{"compound": "orthorhombic TaW₂CN₂", "space_group": "Amm2, orthorhombic", "system": "using the VW₂CN₂ cell parameters", "method": "DFT (LDA)", "electronic DOS in a window of about ±0.2 eV centered on the Fermi energy [states/eV per atom]": 0.296}
{"compound": "trigonal SbBAs₂", "space_group": "P3̄m1, trigonal", "method": "optB88-vdW", "electronic DOS in a window of about ±0.2 eV centered on the Fermi energy [states/eV per atom]": 0.371}
{"compound": "orthorhombic Pt₂GeSi", "space_group": "Pmm2, orthorhombic", "system": "using the Ni₂GeSi cell parameters", "method": "DFT-PBEsol", "electronic DOS in a window of about ±0.2 eV centered on the Fermi energy [states/eV per atom]": 0.104}
{"compound": "orthorhombic Ni₃Cu₃Sn₂", "space_group": "Amm2, orthorhombic", "system": "(100) in-plane biaxial strain of +1.2%", "method": "DFT-PBE", "electronic DOS in a window of about ±0.2 eV centered on the Fermi energy [states/eV per atom]": 0.565, "energy relative to the unstrained structure [meV/atom]": 2.203, "mean in-plane stress (negative in compression) [GPa]": 2.261}
{"compound": "body-centered cubic columbium", "method": "DFT-PBE", "electronic DOS in a window of about ±0.2 eV centered on the Fermi energy [states/eV per atom]": 1.548, "Fermi velocity averaged over the Fermi surface [10⁵ m/s]": 5.509}
{"compound": "monoclinic Ti₃PdSi₄", "space_group": "Pm, monoclinic", "system": "(001) in-plane biaxial strain of -1%", "method": "DFT-PBEsol", "electronic DOS in a window of about ±0.2 eV centered on the Fermi energy [states/eV per atom]": 0.689, "energy relative to the unstrained structure [meV/atom]": 1.704, "mean in-plane stress (negative in compression) [GPa]": -1.855}
{"compound": "cubic In₃Bi", "space_group": "Fm3̄m, cubic", "system": "using the Li₃Bi cell parameters", "method": "DFT-PBE", "remark": "doubtful", "electronic DOS in a window of about ±0.2 eV centered on the Fermi energy [states/eV per atom]": 0.513, "Fermi velocity averaged over the Fermi surface [10⁵ m/s]": 11.06}
{"compound": "orthorhombic Mo₂AlB₂", "space_group": "Cmmm, orthorhombic", "system": "using the Mn₂AlB₂ cell parameters", "method": "SCAN", "electronic DOS in a window of about ±0.2 eV centered on the Fermi energy [states/eV per atom]": 0.294}
{"compound": "TaNb2HfC3", "space_group": "R3m", "method": "DFT-PBEsol", "electronic DOS in a window of about ±0.2 eV centered on the Fermi energy [states/eV per atom]": 0.453}
{"compound": "LiFe2AgO6", "space_group": "R32", "method": "SCAN", "remark": "doubtful", "electronic DOS in a window of about ±0.2 eV centered on the Fermi energy [states/eV per atom]": 0.366, "spin polarization P close to the Fermi level [%]": -95.66}
{"compound": "Pd2GeSi", "space_group": "P21/m", "system": "+1.5% shear strain between [001] and [100]", "method": "DFT-r2SCAN", "electronic DOS in a window of about ±0.2 eV centered on the Fermi energy [states/eV per atom]": 0.277, "energy relative to the unstrained structure [meV/atom]": 0.999, "shear stress [GPa]": 1.391}
{"compound": "cubic Laves phase SrRh₂", "method": "DFT-PBEsol", "electronic DOS in a window of about ±0.2 eV centered on the Fermi energy [states/eV per atom]": 1.137}